{"compound": "Ge4SSe3", "space_group": "P-1", "system": "C at the Ge position (C_Ge), an ordered alloy, on the 2i site with 3 Se neighbours at a mean 2.55 Å, with the pure elements as reservoirs", "method": "r²SCAN+rVV10 with HSE06 band edges", "remark": "not checked against measurements", "defect formation energy E^f for a mid-gap Fermi level [eV]": 4.08, "most stable charge state with the Fermi level at midgap [e]": 0.00}
{"compound": "gaseous NbFCl", "system": "name: chlorofluoroniobium", "method": "ωB97M-V//ωB97X-D3(BJ)", "remark": "a ground state's spin is unsure", "Nb 5s character of the excess-electron orbital in the relaxed anion [%]": 68, "Nb 4d character of the excess-electron orbital in the relaxed anion [%]": 30, "r.m.s. radius of the attached electron's orbital in the geometry-optimised anion [Å]": 2.2}
{"compound": "Ir(111) with 8.8 O per nm² on its terrace", "system": "etch step *IrO + *O → IrO2(g) (the Ir is an adatom, and takes O from the terrace), 1.02 nm² cell", "method": "r²SCAN+rVV10", "remark": "not checked against measurements; a higher saddle may lie on the way; a structure isn't fully relaxed", "reverse barrier from the adsorbed products [eV]": 1.31}
{"compound": "(10-10) face of AlN with no preadsorbed species", "system": "etch step PF3(g) → F (on 1 Al) + PF2 (on 1 Al and 1 N) (PF3 breaking its P-F bond), 0.93 nm² cell", "method": "r²SCAN+rVV10", "remark": "not checked against measurements; no saddle was found; the barrier from the intact adsorbed state is unknown", "E_act (measured from the beginning of the reaction pathway) [eV]": 0.00}
{"compound": "vanadium on Mo's site beside O on S's site in free-standing monolayer 2H-MoS2", "method": "DFT-HSE06", "remark": "a hybrid suits the metal reservoir poorly; a lower bound, as the guest's own compounds aren't counted; not checked against measurements", "neutral defect formation energy under Mo-rich conditions (V referenced to bcc V, O to O2 gas) [eV]": -2.42, "neutral defect formation energy under S-rich conditions (V referenced to bcc V, O to O2 gas) [eV]": -3.88}
{"compound": "reaction CoCp(CO)2(g) + 5/2 H2(g) → Co(s) + CH3CHCH2(g) + C2H4(g) + 2 CO(g)", "method": "ωB97M-V with measured sublimation enthalpies", "remark": "this method missed its lab check", "ΔH(298 K) of reaction [eV]": -0.84}
{"compound": "MoF6 + AlCl3 → MoClF5 + AlCl2F (gas-phase ligand exchange)", "method": "CCSD(T)//ωB97X-D3(BJ)", "remark": "not checked against measurements; its basis overbinds saddles with such heavy atoms, so the barrier is probably too low", "H(TS) − ΣH(isolated starting reactants) at 298 K for step 2 of 2 on the singlet path [kJ/mol]": -5.5}
{"compound": "amorphous In-Zn-O with In:Zn = 1:3", "system": "O atom (bonded to 1 In and 3 Zn at 1.96 to 2.08 Å), defect-free, quenched sample 1", "method": "DFT-r2SCAN", "remark": "such values missed their lab check; a learned potential made the glass", "¹⁷O quadrupolar coupling constant C_Q [MHz]": 2.77, "quadrupole asymmetry parameter η": 0.45}